{"compound": "TiMoSi2C4", "space_group": "P3m1", "system": "at 16 GPa", "method": "HSE", "mean density of states in a window of roughly ±0.2 eV centred on EF [states/eV per atom]": 0.133}
{"compound": "Sc2Se3", "space_group": "R-3c", "method": "GGA-PBEsol", "remark": "doubtful", "average high-frequency dielectric constant": 10.84, "long-wavelength refractive index n∞ averaged over polarisation directions": 3.292}